{"formula": "Ba24Sr7YbO32", "sg": "R3m", "xc": "r²SCAN0", "ΔHf [eV/atom]": -2.8}
{"formula": "Pb4SnTe5", "sg": "R-3m", "case": "(10-17) slab", "xc": "PET-MAD", "MLIP molecular adsorption energy of H2S (MLIP-relaxed structures) [eV]": -0.46}
{"formula": "Pt2Au3", "sg": "R-3m", "xc": "r2SCAN", "bulk elastic modulus [GPa]": 193}
{"formula": "full-Heusler Co2TiGa", "case": "(1 1 0) slab", "xc": "RPBE", "N adsorption energy (RPBE) [eV]": -1.18}
{"formula": "Y2SiTe", "sg": "R-3m", "xc": "r2SCAN", "volume [Å³/atom]": 28}
{"formula": "Na2LiCl3", "sg": "P-3m1", "xc": "r2SCAN", "total magnetic moment per atom [μB per atom]": 0.0}
{"formula": "Y3SnTe2", "sg": "C2/c", "case": "(1 0 -1) slab", "xc": "r2SCAN", "workfunction [eV]": 3.4}
{"formula": "Ca2PdIn3", "sg": "Cm", "case": "(2 0 -1) slab", "xc": "r2SCAN", "surface energy [J m-2]": 0.6}
{"formula": "Sc2Nb3Si3", "sg": "P6_3/mcm", "xc": "r2SCAN", "ΔHf [eV/atom]": -0.6}
{"formula": "Cu3GeO4", "sg": "Pmn2_1", "case": "(1 1 0) slab", "xc": "r2SCAN", "H2O adsorption energy (r2SCAN) [eV]": -0.80, "NH3 adsorption energy (r2SCAN) [eV]": -1.02, "r2SCAN adsorption energy difference (H2O minus NH3) [eV]": 0.219}
{"formula": "dibismuth tetroxide", "sg": "C2/c", "case": "(1 1 0) slab", "xc": "r²SCAN+rVV10", "ionization potential (IP) [eV]": 5.1}
{"formula": "Mg2Pt6B", "sg": "P4/mmm", "case": "interstitial Si atom (Si_i)", "xc": "r2SCAN", "Si binding energy (one added atom) [eV]": 0.80, "relaxation volume Ω_rel of an interstitial silicon atom [Å^3]": 29.6, "difference in total cell magnetic moment (with minus without one interstitial Si atom) [μB]": 0.00}
{"formula": "dolomite-type CaSn(BO3)2", "xc": "a calculation of effective masses (r²SCAN on HSE06's structure, without spin-orbit coupling)", "splitting between the spin-up and spin-down valence band maxima [eV]": 0.00}
{"formula": "SrLaGa4", "sg": "P6/mmm", "case": "(0001) surface", "xc": "r2SCAN", "surface energy [J m-2]": 1.1}
{"formula": "Ag13Au3", "sg": "Amm2", "xc": "r2SCAN", "volume [Å³/atom]": 17}
{"formula": "NiV2O6", "sg": "P-1", "case": "(010) surface", "xc": "r²SCAN+U", "surface energy [J m-2]": 0.5}